{"compound": "Mn15 Ni16 Y1", "space_group": "Fm-3m, No. 225", "method": "r2SCAN", "volume [Å³ per atom]": 13}